Calculated properties

Within r²SCAN, CHfNZr in No. 156 is found to have a lowest ω_opt(Γ) (< 0 if imaginary) of 159.5 cm^-1. AlInN3Sc in No. 156 was studied in MACE-MPA-0 (machine-learned potential), where its lowest ω_opt(Γ) (< 0 if imaginary) equals 120.3 cm^-1. Measurements on FeSbV (F-43m) find a thermal conductivity of 13 W/(m K) (half-Heusler, 298 K). cubic FeSbV was studied in PBEsol, where its lowest ω_opt(Γ) (< 0 if imaginary) equals 223.1 cm^-1, its average lattice thermal conductivity at room temperature equals 23.92 W/(m·K) and its lattice thermal conductivity (κ_xx + κ_yy + κ_zz)/3 at room temperature with one isotope per element equals 24.15 W/(m·K). AlNiRuTa in No. 99 was studied in MACE-MPA-0 (machine-learned potential) (remark: doubtful: it relaxed to a cell whose proportions differ from the given one's by over 8%), where its lowest ω_opt(Γ) (< 0 if imaginary) equals 116.7 cm^-1. Within Stillinger-Weber (force field), zinc-blende ZnSe (-1% (111) biaxial strain) is found to have a lowest ω_opt(Γ) (< 0 if imaginary) of 340.8 cm^-1. D022 tantalum trialuminide (ε_biax = -3.6% in the (110) plane, all other strains zero) was studied in PET-OMAD-S (machine-learned potential), where its lowest ω_opt(Γ) (< 0 if imaginary) equals 187.8 cm^-1. Ti (titanium) in No. 191 (-0.5% (0001) biaxial strain) was studied in MEAM (force field), where its lowest ω_opt(Γ) (< 0 if imaginary) equals 74.28 cm^-1. Within PBEsol, As2BGa in No. 115 (-1% (001) biaxial strain) is found to have a lowest ω_opt(Γ) (< 0 if imaginary) of 103.5 cm^-1, an average lattice thermal conductivity at room temperature of 51.36 W/(m·K), a κ_lat ⊥ c at room temperature of 56.52 W/(m·K), a lattice thermal conductivity in the c direction at room temperature of 41.04 W/(m·K) and a lattice thermal conductivity (κ_xx + κ_yy + κ_zz)/3 at room temperature with one isotope per element of 53.85 W/(m·K). Experiment gives unstrained ZnO (P63mc) a thermal conductivity of 0.6 W/(cm K) and a thermal conductivity of 54 W/(m K) (single crystal, along c, 300 K). Experiment gives unstrained ZnO (wurtzite, P63mc) a thermal conductivity of 60 W/(m K) (in the basal plane). B3 zinc oxide (-0.75% (001) biaxial strain) was studied in PBEsol, where its lowest ω_opt(Γ) (< 0 if imaginary) equals 384.6 cm^-1, its average lattice thermal conductivity at room temperature equals 52.97 W/(m·K), its κ_lat ⊥ c at room temperature equals 51.89 W/(m·K), its lattice thermal conductivity in the c direction at room temperature equals 55.12 W/(m·K) and its lattice thermal conductivity (κ_xx + κ_yy + κ_zz)/3 at room temperature with one isotope per element equals 59.44 W/(m·K). Within PBEsol, cubic dicalcium silicide is found to have a lowest ω_opt(Γ) (< 0 if imaginary) of 192.7 cm^-1, an average lattice thermal conductivity at room temperature of 7.441 W/(m·K) and a lattice thermal conductivity (κ_xx + κ_yy + κ_zz)/3 at room temperature with one isotope per element of 7.583 W/(m·K). Within PBEsol, cristobalite-type boron arsenate is found to have a lowest ω_opt(Γ) (< 0 if imaginary) of 205.5 cm^-1. KCaF3 (potassium calcium fluoride) in No. 221 was studied in PBEsol, where its lowest ω_opt(Γ) (< 0 if imaginary) equals -48.55 cm^-1. AgCu2Rh in No. 156 was studied in PBEsol, where its lowest ω_opt(Γ) (< 0 if imaginary) equals 66.46 cm^-1, its phonon contribution to the basal-plane electrical resistivity at room temperature equals 9.145 μΩ·cm, its c-axis resistivity due to electron-phonon scattering at room temperature equals 13.97 μΩ·cm, its λ_e-ph equals 0.306 and its electron mean free path λ (300 K) equals 10.08 nm. hcp Mg in P63/mmc (+1.5% biaxial strain in the (10-10) plane) was studied in PBE+rVV10L, where its lowest ω_opt(Γ) (< 0 if imaginary) equals 117.1 cm^-1. In experiments on unstrained BP (F-43m), the refractive index is 3.34 (at 458 nm, 298 K, Brewster angle). In experiments on unstrained BP (zinc-blende, F-43m), the electronic permittivity is 8.2. zinc-blende boron phosphide (ε_biax = +3% in the (001) plane, all other strains zero) was studied in PBEsol, where its lowest ω_opt(Γ) (< 0 if imaginary) equals 761.6 cm^-1, its average ε_∞ equals 9.367, its isotropically averaged refractive index n(λ → ∞) equals 3.061 and its n_e − n_o equals -0.076. Within PBEsol, Cu2O in Pn-3m is found to have a lowest ω_opt(Γ) (< 0 if imaginary) of 64.55 cm^-1.